| crystal | case | theory | remark | stable charge across the gap of Al0.25Ga0.75N [e] |
|---|---|---|---|---|
| H-decorated N dangling bond with two Si neighbours near the interface of Si₃N₄ on the polar surfaces of Al₀.₂₅Ga₀.₇₅N | 5.4 Å into amorphous Si₃N₄ from interface 1 (metal-polar Al₀.₂₅Ga₀.₇₅N(0001)/Si₃N₄) | HSE06 | one site in one model; shallow levels aren't counted; a lower structure may be missing; a form with H as a separate proton is probably lower; a stable charge may be missing | 0.00 |